VN (P6_3/mmc)
functional: r2SCAN+rVV10
density of states within about 0.4 eV of the Fermi level: 0.477 states/eV per atom

Li4MgBi3 (I4/mmm)
functional: RPBE
remark: doubtful
density of states within about 0.4 eV of the Fermi level: 0.413 states/eV per atom

CdI2-type NiTe2, neutral Ni vacancy, 27-atom cell
functional: PBE+D3(BJ)
density of states within about 0.4 eV of the Fermi level: 0.549 states/eV per atom

V3Al3N8 (P-6)
functional: GGA-PBE
remark: doubtful
density of states within about 0.4 eV of the Fermi level: 0.160 states/eV per atom

PbFe2BaO6 (P4/mmm), F replacing O (6-fold site), 8.33% F
functional: PBE+U
density of states within about 0.4 eV of the Fermi level: 0.205 states/eV per atom
spin polarisation near the Fermi level: 58.02 %
net spin moment of the cell: 17.03 μB
largest spin moment on one atom: 3.863 μB

Au4GaBa (P6/mmm)
functional: GGA-PBEsol
density of states within about 0.4 eV of the Fermi level: 0.294 states/eV per atom

NbW3S8 (Pmm2), neutral Li interstitial, 24-atom cell
functional: GFN1-xTB (tight binding)
density of states within about 0.4 eV of the Fermi level: 0.196 states/eV per atom

FeSi-type AlPt
functional: GGA-PBEsol
remark: doubtful
density of states within about 0.4 eV of the Fermi level: 0.177 states/eV per atom

hexagonal Laves phase Al2Zr, neutral Al antisite on the Zr site, 36-atom cell
functional: WC
density of states within about 0.4 eV of the Fermi level: 0.405 states/eV per atom

Hf3CN2 (C2/m), P replacing C, 1 in 5
functional: r²SCAN
density of states within about 0.4 eV of the Fermi level: 0.255 states/eV per atom

ZnCdPt2 (P4/mmm), In replacing Cd, 1 in 8
functional: GGA-PBEsol
density of states within about 0.4 eV of the Fermi level: 0.229 states/eV per atom

WTiTe4, sheet
functional: GGA-PBE
density of states within about 0.4 eV of the Fermi level: 0.718 states/eV per atom

Sn3AgCd2Sc3 (Amm2)
functional: GGA-PBE
remark: doubtful
density of states within about 0.4 eV of the Fermi level: 0.686 states/eV per atom

WTaS3Se, 2D sheet
functional: r²SCAN
remark: doubtful
density of states within about 0.4 eV of the Fermi level: 0.420 states/eV per atom

TiSc3N4 (Pm-3m), In replacing Ti, 1 in 4
functional: GGA-PBE
density of states within about 0.4 eV of the Fermi level: 0.181 states/eV per atom

Al7CuLa2 (P4mm)
functional: GGA-PBEsol
density of states within about 0.4 eV of the Fermi level: 0.395 states/eV per atom